According to r2SCAN, a Li_Al-Va_N pair in 2H-AlN (charge state +1) has a Bader charge of N (mean over 3 atoms 2.4 Å from the defect's centre) of -2.35 e, a Bader charge of Al (mean over 2 atoms 2.9 Å from the defect's centre, the lower in value of 2 sorts there) of 2.32 e, a Bader charge of Al (one atom 2.9 Å from the defect's centre, the higher in value of 2 sorts there) of 2.40 e, a Bader charge of Al (one atom 3.1 Å from the defect's centre) of 2.36 e, a Bader charge of Al (mean over 2 atoms 3.2 Å from the defect's centre) of 2.40 e and a Bader charge of N (mean over 2 atoms 3.3 Å from the defect's centre) of -2.40 e.
At the r2SCAN on r2SCAN+rVV10 geometries level, an N atom (in C5H16NSi2; bonded to H and 2 Si, and to Co of the surface) of reacted SiMe3(NHSiMe3) (split into C5H16NSi2 (on Co) and CH3 (on Co)) on pristine cobalt (0001) substrate (coverage = 0.68/nm2) (remark: other products may be lower) shows a Bader charge of N (ground state) of -1.86 e, a Bader charge of N (with the core hole, counting its charge) of -1.57 e and an adsorbate's gain of Bader electrons with the core hole (which overstates the charge transfer) of 0.60.
At the r2SCAN level, Al on Si's site next to Ti on Si's site in beta-Si3N4 (space group P63/m) (charge -1, atom: N with 1 Si at 1.69 Å, 1 Al at 1.83 Å and 1 Ti at 1.83 Å, 1.8 Å from the defect) shows a Bader charge of N (ground state) of -1.99 e and a change in the Bader charge of N (from the perfect crystal) of 0.32 e.
At the r2SCAN level, the W_i defect in α-GaN (charge 0, atom: N with 4 Ga at 1.95 to 1.96 Å, 4.2 Å from the defect) (remark: metastable, as the same atoms form a lower defect) shows a Bader charge of N (ground state) of -1.61 e and a change in the Bader charge of N (from the perfect crystal) of 0.00 e.
At the r2SCAN on r2SCAN+rVV10 geometries level, an N atom (in C8H24N4Ta; bonded to 2 C and Ta; N-C 1.44 to 1.46 Å, N-Ta 2.10 Å; one of 2 alike) of the adsorbed product of the step O-H* + Ta(NMe2)5 → O-Ta(NMe2)4* + HNMe2 on hydroxyl-terminated wurtzite ZnO(0001) with bridging OH at a surface density of 5.6 nm⁻² (coverage = 0.92/nm2) (remark: the slab has an unscreened polarization field; the product may have lower forms) shows a Bader charge of N (ground state) of -1.26 e, a Bader charge of N (with the core hole, counting its charge) of -1.19 e, an adsorbate's gain of Bader electrons with the core hole (which overstates the charge transfer) of 0.23 and a range of the initial-state N 1s shifts over the like atoms (highest less lowest) of 0.09 eV.
According to r2SCAN on r2SCAN+rVV10 geometries, an N atom (bonded to 2 C and W, and to Si of the surface; one of 2 alike) of intact adsorbed W(NtBu)2(NMe2)2 on bare (010) surface of NiSi (space group Pnma, b < a and b < c) (coverage = 0.44/nm2) (remark: the thin slab distorts; the surface is metastable, as it has a lower form; partly dissociated, with a bond stretched by over 18%) has a Bader charge of N (ground state) of -1.50 e, a Bader charge of N (with the core hole, counting its charge) of -1.33 e, an adsorbate's gain of Bader electrons with the core hole (which overstates the charge transfer) of 0.58 and a range of the initial-state N 1s shifts over the like atoms (highest less lowest) of 0.14 eV.
According to r2SCAN on r2SCAN+rVV10 geometries, an N atom (in C8H23N2Si; bonded to H, 2 C and Si) of reacted SiH2(NEt2)2 (turned into C8H23N2Si (with H from the slab, on Ru)) on Ru(0001) fully covered with fcc-site H (coverage = 0.63/nm2) (remark: other products may be lower) has a Bader charge of N (ground state) of -1.32 e, a Bader charge of N (with the core hole, counting its charge) of -1.29 e and an adsorbate's gain of Bader electrons with the core hole (which overstates the charge transfer) of 0.54.
According to r2SCAN on r2SCAN+rVV10 geometries, an N atom (in NH; bonded to H, and to 4 Ta of the surface) of the adsorbed product of the step NH2* → NH* + H* (earlier: NH2 is adsorbed alone) on pristine tantalum (110) substrate (coverage = 0.81/nm2) (remark: the product may have lower forms) has a Bader charge of N (ground state) of -1.55 e, a Bader charge of N (with the core hole, counting its charge) of -1.37 e and an adsorbate's gain of Bader electrons with the core hole (which overstates the charge transfer) of 0.61.
According to r2SCAN, a Be_B-O_N pair in cubic BN (charge 0, atom: N with 3 B at 1.52 to 1.54 Å and 1 Be at 1.63 Å, 1.6 Å from the defect) has a Bader charge of N (ground state) of -2.25 e and a change in the Bader charge of N (from the perfect crystal) of -0.06 e.